Crystal & Symmetry & Case & Method & Result & measured \\
\hline
Sc2TiN3 & P-3m1, no. 164 & - & DFT-r2SCAN & ρ 4.68 g/cm3; signed distance to the hull of all other phases (positive above) 1 meV/atom; cohesive energy 6.62 eV/atom; DOS at the Fermi level 0.22 per eV per atom & - \\
CsBiGeS4 & P21/c, no. 14 & - & r2SCAN+rVV10 & bulk modulus B 21 GPa & - \\
HfNb2Mo & Immm & (011) surface & DFT-r2SCAN & E_surf 2.4 J/m2 & - \\
CaMg28Cr2SnO32 & Fmm2, no. 42 & - & DFT-HSE06 & volume 10 A^3/atom & - \\
In2S3 & R-3m & - & r2SCAN+rVV10 & formation energy per atom -0.7 eV/atom & In2S3 (I41/amd): formation enthalpy = -82.8 kcal/mol, or -0.718 eV/atom (Knudsen mass spectrometry) \\
hexagonal Dy2O3 & - & - & DFT-r2SCAN & formation energy per atom -3.9 eV/atom & Dy2O3 (Ia-3): formation enthalpy = -445.2 kcal/mol (298 K) \\
KLiTe & P4/nmm, no. 129 & - & r2SCAN+rVV10 & total magnetic moment per atom 0.0 μ_B/atom & - \\
ordered Mg0.5Zn0.5S & Pna21, no. 33 & - & r2SCAN+rVV10 & total magnetic moment per atom 0.0 μ_B/atom & - \\
Zr2RuGa3 & P63/mmc, no. 194 & - & DFT-r2SCAN & formation energy per atom -0.6 eV/atom & - \\
Ba4Dy2Cu6NiO15 & Cmmm & - & DFT-r2SCAN & ρ 6.91 g/cm3; signed distance to the hull of all other phases (positive above) 18 meV/atom; DOS at the Fermi level 0.11 per eV per atom & - \\
Ca4CdO5 & I4/m & - & G₀W₀@r2SCAN & theoretical smallest vertical QP gap minus fundamental QP gap (G₀W₀ without e–h interaction) 0.43 eV & - \\
double perovskite Cs2LiLuCl6 & - & - & r2SCAN+U, at the ground state's structure & estimated energy separation from the Ce³⁺ 5d state to the conduction band minimum 1.72 eV & - \\